Simulation summary

Compound	Symmetry	Method	Remark	ΔHf [eV/atom]
trigonal Ag3In2	P-3m1, #164	DFT (r2SCAN)	-	-0.03
orthorhombic ordered Hf0.5Zr0.5C	Pmmn, #59	PET-OMAD-S (machine-learned potential)	-	-0.97
orthorhombic BaMgTe2	Cmcm, #63	hybrid DFT (HSE06)	-	-1.49
Ti2TaCN2	Imm2	optPBE-vdW	-	-1.41
orthorhombic ordered Hf0.5Ti0.5N	Pmma, #51	DFT (LDA)	doubtful: it includes the strain energy of another functional's geometry	-2.07
YScCSe	P-6m2	PET-OMAD-S (machine-learned potential)	-	-1.21
tetragonal ZrTiTa2Si2	P4mm, #99	DFT-PBEsol	-	-0.64
Mg2Hg4TeSe5	Cm	DFT-PBEsol	-	-0.49
hexagonal Ti3Ru5	P-6m2, #187	r2SCAN-L	doubtful: it includes the strain energy of another functional's geometry	-0.12
trigonal Sc2Tl2SSe3	P3m1, #156	PET-OMAD-S (machine-learned potential)	-	-1.29
rhombohedral Ta2Ti3Ge	R-3m, #166	DFT-PBEsol	-	-0.15
monoclinic YLuNb2O8	C2, #5	DFT-PBEsol	-	-3.23
Sn2GeSi	P-6m2	TM	-	0.08
tetragonal ordered AlP0.25As0.75	I-42m, #121	WC	-	-0.51
cubic ZnNiP	F-43m, #216	WC	-	-0.19
Ir6SnPb5	R32	DFT-PBEsol	-	0.22